Calculated properties

Crystal; Symmetry; System; Method; Remark; Result; experiment
Ir2PbSn3Ge2; P21/c; -; DFT (r2SCAN); -; bulk modulus B 78 GPa; -
Ba3CaP8F48; Fmm2, #42; -; HSE06+D3; -; V/N 15 Å3/atom; -
LiHgCd3InTe2Se4; P-421m; (111) surface; DFT (r2SCAN); -; specific surface energy 0.4 J/m²; -
perovskite VScO3; -; -; hybrid DFT (HSE06); -; calculated minimum direct band gap 2.73 eV; -
Sn2CdRb2S4 (101) surface; Iba2, #45; -; DFT (r2SCAN); -; specific surface energy 0.1 J/m²; -
silicon (Si); P-31m, #162; -; DFT (r2SCAN); -; "area-weighted mean surface energy from the Wulff construction 0.88 J/m²; area fraction of the dominant facet family in the Wulff shape 57 %; flatness of the crystal's equilibrium form 2.71; elongation of the Wulff shape 1; equilibrium crystal shape (ECS) sphericity Ψ 0.78; E_f of a 5 nm nanoparticle 0.273 eV per atom"; Si (Fd-3m): surface energy = 1.24 J/m²
silicon telluride (Si2Te3); P-31m, #162; -; rev-vdW-DF2; -; magnetization M 0.0 μ_B/atom; -
zinc selenite (ZnSeO3); Pbca, #61; -; DFT (r2SCAN); -; "mass per unit volume 4.73 g/cc; decomposition energy ΔEd (compound minus competing phases) -49 meV/atom; E_coh 3.70 eV per atom"; ZnSeO3 (orthorhombic): density = 4.75 g/cm³ (calculated from X-ray cell)
Bi3YO6; P21/c, #14; -; r²SCAN+U; -; "shear modulus G 18 GPa; E-modulus 46 GPa"; -
LaSrPTe (11-20) surface; R3m, #160; -; the study of adsorption in HSE06+D4 (starting from r²SCAN's structures); at this coverage; energy change on hydrogen adsorption using the HSE06 hybrid functional with Grimme's D4 dispersion 0.29 eV; -
Nb13TlO33; Pmmm, #47; -; DFT (r2SCAN); -; bulk modulus B 73 GPa; -
potassium metaantimonate (KSbO3); Pm-3m, #221; -; DFT (r2SCAN); -; magnetization M 0.0 μ_B/atom; -
UTe15O48; R-3, #148; -; r²SCANh; -; V/N 12 Å3/atom; -
TaRbSe2; P63/mmc, #194; -; DD-r²SCANH with spin-orbit coupling; -; offset of the lowest direct gap above the band gap computed with DD-r²SCANH 0.17 eV; -
GaCsS2-mC16; C2/c, #15; -; hybrid DFT (HSE06); -; "calculated minimum direct band gap 4.23 eV; bandgap calculated with spin–orbit coupling (SOC) 4.23 eV; mass per unit volume 3.41 g/cc; decomposition energy ΔEd (compound minus competing phases) -47 meV/atom"; -
rhombohedral lanthanum gallate; R-3c, #167; -; DFT (r2SCAN); -; "mass per unit volume 7.23 g/cc; decomposition energy ΔEd (compound minus competing phases) -15 meV/atom; E_coh 6.02 eV per atom"; LaGaO3 (perovskite, Pnma): density = 7.208 g/cm³ (from unit-cell volume)
CuCaP; P63/mmc, #194; start: HSE06; G0W0@HSE06; -; "smallest direct quasiparticle gap from G0W0 on top of HSE06 1.62 eV; minimum direct gap minus fundamental gap (G0W0 on HSE06) 1.14 eV"; -
Sc7NiI12; R-3, #148; -; r²SCAN+rVV10; -; V/N 32 Å3/atom; -
zinc-blende CdTe; F-43m; -; r²SCAN+rVV10; -; "donor level depth EC − ED (hydrogenic model) 11.4 meV; effective Bohr radius of a hydrogenic donor 59.9 angstrom; total (electronic + ionic) dielectric constant ε0 for screening of a point charge 10.5"; -
Cs11O3Te2; R-3c; -; r²SCAN+rVV10; -; V/N 46 Å3/atom; -
Li3Ti3Ta5Ir8Si8; R3m; (11-20) surface; DFT (r2SCAN); -; WF 4.0 eV; -
Y2Bi2O; C2/m; -; r²SCAN+rVV10; -; V/N 26 Å3/atom; -
rock-salt zirconium carbide; -; dilute Cu impurity; DFT (r2SCAN); -; "Cu solute misfit volume ΔV 9.8 Å³; enthalpy of solution at saturation relative to that from the pure element 0.03 eV"; -
Zn2NiTi (211) surface; Fm-3m, #225; no spin; DFT (r2SCAN); -; WF 4.3 eV; -
Fe12NaSb6; P-31m, #162; -; DFT (r2SCAN); -; V/N 17 Å3/atom; -
Na2CsAs (111) surface; Pmmn, #59; -; r²SCAN+rVV10; -; specific surface energy 0.3 J/m²; -
gadolinium pyrosilicate (Gd2Si2O7); C2/m, #12; -; hybrid DFT (HSE06); -; calculated minimum direct band gap 6.39 eV; -
CuK4Cl5; C2/m, #12; -; r²SCANh; -; "mass per unit volume 2.13 g/cc; decomposition energy ΔEd (compound minus competing phases) 29 meV/atom"; -
MgGe2S2; P-3m1; -; hybrid DFT (HSE06); -; "calculated minimum direct band gap 1.33 eV; bandgap calculated with spin–orbit coupling (SOC) 1.17 eV"; -
MAB phase AlMo2B2; -; -; DFT-PBEsol; -; "mass per unit volume 7.30 g/cc; decomposition energy ΔEd (compound minus competing phases) 20 meV/atom; electronic DOS g(EF) 0.39 per eV per atom"; -
CuSrN; P4/mmm, #123; -; r²SCAN+rVV10; -; "mass per unit volume 5.24 g/cc; decomposition energy ΔEd (compound minus competing phases) 89 meV/atom; E_coh 4.11 eV per atom; electronic DOS g(EF) 0.23 per eV per atom"; -
ordered Zr0.5Ti0.5O2; C2/c, #15; -; DFT (r2SCAN); -; "area-weighted mean surface energy from the Wulff construction 1.12 J/m²; area fraction of the dominant facet family in the Wulff shape 31 %; flatness of the crystal's equilibrium form 1.58; elongation of the Wulff shape 1.24; equilibrium crystal shape (ECS) sphericity Ψ 0.88; E_f of a 5 nm nanoparticle -3.435 eV per atom"; -